DFT results

formula & symmetry & case & functional & remark & result \\
\hline
SrSnTe$_{2}$ & P4/mmm, tetragonal & - & DFT (r2SCAN) & - & bulk modulus K 39 GPa \\
MnCu$_{3}$As$_{2}$ & Pmma, orthorhombic & - & DFT (r2SCAN) & - & maximum atomic magnetic moment μ$_{max}$ 3.95 μB; magnetization 0.00 T; magnitude of the spin polarisation P at the Fermi energy 0.00 %; ferromagnetic stabilization energy relative to the lowest competing magnetic order -67.8 meV per magnetic atom \\
Ga9Ge2SiBiAs5 & C2 & (100) surface & DFT (r2SCAN) & on the GaAs side of (100), O next to Ga, H to As & E$_{a}$(H$_{2}$O(g) dissociative adsorption, r2SCAN) 0.04 eV; activation barrier E$_{a}$ for H$_{2}$O(ads) dissociation calculated with the r2SCAN functional 0.83 eV; transition-state energy E$_{TS}$ for dissociative adsorption of H$_{2}$O (r²SCAN) 0.04 eV; r²SCAN co-adsorption energy of adjacent H$_{2}$O fragments -0.46 eV \\
Cd$_{4}$TeS$_{3}$ (11$\bar{2}$3) surface & R3m, rhombohedral & - & r2SCAN+rVV10 & - & surface formation energy 0.56 J m⁻² \\
Ni$_{8}$Rh$_{4}$GeSb$_{8}$Te$_{7}$ & P3m1, trigonal & - & DFT (r2SCAN) & - & net magnetization 0.00 μ_B/atom \\
CsRb3MgI6 & R-3c & - & hybrid DFT (HSE06) & - & theoretical minimum vertical gap between the valence and conduction bands 4.40 eV \\
La3ThNi4 & P3m1 & - & DFT (r2SCAN) & - & net magnetization 0.02 μ_B/atom \\
Rb$_{2}$BaMo$_{2}$O$_{8}$ & R$\bar{3}$m, rhombohedral & - & r2SCAN+rVV10 & - & density ρ 4.54 g/cm³; energy relative to competing phases -10 meV atom⁻¹; atomization energy per atom 5.51 eV/atom \\
Ti$_{5}$Mo$_{2}$Zn$_{2}$C$_{6}$ & R3m, rhombohedral & - & DFT (r2SCAN) & - & net magnetization 0.00 μ_B/atom \\
SrThPt$_{4}$ & F$\bar{4}$3m, cubic & - & DFT (r2SCAN) & - & average volume per atom 19.7 Å3/atom \\
CaYO$_{2}$ & R$\bar{3}$m, rhombohedral & - & DFT (r2SCAN) & - & bulk modulus K 139 GPa \\
Ga$_{2}$TiS$_{4}$ & P3m1, trigonal & - & the study of doping limits (r2SCAN+rVV10, against HSE06's band edges) & - & n-type pinning energy below the CBM -0.33 eV \\
Sr$_{3}$AcAl$_{8}$ & Pmma, orthorhombic & - & DFT (r2SCAN) & - & average volume per atom 25.4 Å3/atom \\
Ti$_{3}$B$_{5}$O & P$\bar{3}$m1, trigonal & - & DFT (r2SCAN) & - & average volume per atom 9.2 Å3/atom \\
Bi$_{2}$MgO$_{6}$ & I4/m, tetragonal & - & DFT (r2SCAN) & - & average volume per atom 15.9 Å3/atom \\
Mg8Hg3SnTe12 & Cm & - & HSEsol & - & net magnetization 0.00 μ_B/atom \\
Sc2(CN2)3 & R-3c & - & DFT (r2SCAN) & - & formation energy from the elements -0.86 eV/atom \\
KSbS$_{2}$ & C2/c, monoclinic & - & DFT (PBEsol) & - & bulk modulus K 18 GPa \\
Al$_{4}$BiSb$_{3}$ & P$\bar{4}$3m, cubic & - & r2SCAN+rVV10 & - & average volume per atom 29.8 Å3/atom \\
CsCa$_{2}$Cl$_{5}$ (010) surface & Cmmm, orthorhombic & - & r2SCAN+rVV10 & - & surface formation energy 0.31 J m⁻² \\
K$_{2}$PbSnI$_{2}$Cl$_{4}$ (111) surface & P2$_{1}$/c, monoclinic & - & r2SCAN+rVV10 & - & surface formation energy 0.24 J m⁻² \\
Cs16W7O29 & P1 & - & hybrid DFT (HSE06) & - & theoretical bandgap energy 3.18 eV \\
Li$_{4}$MgCdAs$_{2}$Te & P3m1, trigonal & neutral V$_\text{Te}$ defect, in the tellurium-rich limit & r2SCAN+rVV10 & - & ΔE$_{f}$ 4.26 eV \\
LaLuO3 & Pnma & - & DFT (r2SCAN) & - & density ρ 8.21 g/cm³; energy relative to competing phases -12 meV atom⁻¹; atomization energy per atom 7.14 eV/atom \\